Computed values

## orthorhombic Cd2OSe (Pnma, orthorhombic), (100) face, 6.0 Å thick
hybrid DFT (HSE06) results
calculated band gap Eg: 1.34 eV

## monoclinic Pd8AgGa2 (C2/m, monoclinic), (110) face, 11.4 Å thick
r2SCAN+SOC results
N(E) within ~0.2 eV of EF: 0.452 states/eV per atom

## TeSe2, P substituting for Se in a sheet, 1 in 24
hybrid DFT (HSE06) results
workfunction: 5.58 eV

## PrAlGe (I41md)
hybrid DFT (HSE06) results
calculated band gap Eg: 0.00 eV

## rhombohedral LaAlB2O6 (R-3, rhombohedral), yttrium at the lanthanum position, 1 of 4 replaced
DFT (r2SCAN) results
cell parameter a: 4.776 Å
c-axis length: 15.73 Å
average distance from the dopant site to its 6 nearest neighbors: 2.350 Å
atomic volume change ΔΩ/Ω0: -1.797 %

## monoclinic Pt2Co4Ni3IrAl10 (Cm, monoclinic)
DFT (r2SCAN) results
remark: doubtful
E_f: -0.73 eV atom⁻¹

## monoclinic Zn3Cd5Hg2Se2Te8 (Pm, monoclinic)
BEEF-vdW results
remark: doubtful: the gap is so narrow that the bands may be crossed or inverted
calculated band gap Eg: 0.08 eV

## cubic LaCu4Ga (F-43m, cubic), gold at the copper position, 1 of 16 replaced
MACE-MPA-0 (machine-learned potential) results
ΔE_sub: -0.51 eV

## LaZnSi (P63/mmc), (11-20) surface, 6.3 Å film
HSE12s results
N(E) within ~0.2 eV of EF: 0.507 states/eV per atom

## MgPt3O8 (R-3m)
MACE-MPA-0+D3(BJ) (machine-learned potential) results
E_f: -0.90 eV atom⁻¹

## monoclinic Ti6C3O2 (C2/m, monoclinic), (110) face, 8.7 Å thick
hybrid DFT (HSE06) results
workfunction: 3.06 eV

## rhombohedral Rb2K2CdP2 (R-3m, rhombohedral)
hybrid DFT (HSE06) results
E_f: -0.36 eV atom⁻¹

## triclinic TlHgInBr3Cl3 (P1, triclinic)
DFT-LDA results
remark: doubtful: it includes the strain energy of another functional's geometry
E_f: -1.00 eV atom⁻¹

## tetragonal MnNi2 (I41/amd, tetragonal), (001) face, 16.2 Å thick
hybrid DFT (HSE06) results
remark: doubtful: it includes the strain energy of another functional's geometry
surface energy γ: 1.33 J m-2

## tetragonal VPd2NiGe2 (P-4m2, tetragonal), (001) face, 6.6 Å thick
DFT (r2SCAN) results
N(E) within ~0.2 eV of EF: 0.423 states/eV per atom
spin polarisation near the Fermi level: 4.63 %
maximum local spin moment: 1.693 μB

## hexagonal VSn2 (P6422, hexagonal), (0001) face, 9.7 Å thick
PET-OMat-S (machine-learned potential) results
surface energy γ: 0.70 J m-2

## YbAl2Si2 (P-3m1), neutral H interstitial, 30-atom cell
mBEEF results
N(E) within ~0.4 eV of EF: 0.145 states/eV per atom

## trigonal PoBiBr (P3m1, trigonal), ultrathin sheet, 1-layer slab
r2SCAN+D3(BJ) results
remark: doubtful
conduction band minimum below the vacuum level: 3.77 eV

## hexagonal Ti2Sn (P63/mmc, hexagonal), lutetium at the titanium position (11-fold site), 4.17% Lu-doped
DFT (PBEsol) results
remark: doubtful: the average over energy may be far from the value at the Fermi level itself, and can even change the other way
N(E) within ~0.4 eV of EF: 0.943 states/eV per atom

## Y2Sc3In3N8 (Cmm2), neutral N vacancy (next to 3 In, 1 Sc and 2 Y), 32-atom cell, from the pure elements
DFT (r2SCAN) results
ΔEf: 2.45 eV

## Mg4IrRh3 (R-3m), (10-10) surface, 6.3 Å film
DFT (r2SCAN) results
mean distance to the closest neighbouring atom: 2.589 Å
slab thickness d between the centres of the outermost atoms: 5.779 Å
minimum nearest-neighbour distance: 2.416 Å

## Pt5Al (P-62m)
TASK results
N(E) within ~0.2 eV of EF: 0.823 states/eV per atom

## orthorhombic Ti5Co6Cu (Immm, orthorhombic)
vdW-DF-cx results
remark: doubtful: it includes the strain energy of another functional's geometry
E_f: -0.40 eV atom⁻¹

## PbI2, Ag substituting for Pb in a sheet, 1 in 12
HISS results
VBM depth below vacuum: 7.04 eV